Computed values

DFT (PBE) predicts that a 2D sheet of SbAsN$_2$ (+2.25% in-plane biaxial strain) has an avg. NN distance r$_{NN}$ of 1.964 Å, a distance between the outermost atomic planes of 2.437 Å, a shortest bond length from As to its first coordination sphere of 1.913 Å and a first-shell As bond distance (max.) of 1.948 Å. rev-vdW-DF2 predicts that Ru3Pt (Pm-3m) has a single-crystal elastic constant C44 of 237.3 GPa, a polycrystalline Poisson's ratio ν (Hill average) of 0.243, a longitudinal wave velocity of the polycrystalline aggregate of 6.240 km/s, a polycrystalline transverse sound velocity of 3.635 km/s and a Debye characteristic temperature from elastic data of 498.8 K. rSCAN predicts that ScBN$_2$ (P$\bar{6}$2m) has a theoretical E$_g$ of 0.00 eV. DFT (PBEsol) predicts that Sn$_3$C$_5$ (P$\bar{4}$3m) has a N(E$_F$) of 0.139 states/eV per atom. rigid-ion Morse (force field) predicts that Li$_8$SnO$_6$ (octalithium stannate) (P6$_3$cm) has a lowest zone-center optical phonon frequency (negative if imaginary) of 58.20 cm^-1. DFT (PBE) predicts that Sn$_3$Ge$_3$N$_8$ (P$\bar{6}$) has a unit-cell parameter a of 8.512 Å, a cell length c of 3.278 Å, a theoretical density of 5.538 g/cm3, an avg. NN distance r$_{NN}$ of 1.914 Å, a shortest bond length from Sn to its first coordination sphere of 2.019 Å and a first-shell Sn bond distance (max.) of 2.098 Å. DFT-LDA gives CdRuPSb (R3m) an electronic DOS in a window of about ±0.2 eV centered on the Fermi energy of 0.540 states/eV per atom and an average v$_F$ of 6.186 10⁵ m/s. DFT (PBEsol) predicts that Nb$_4$VN$_5$ (P$\bar{6}$m2) (-1% (0001) biaxial strain) has a theoretical E$_g$ of 0.00 eV.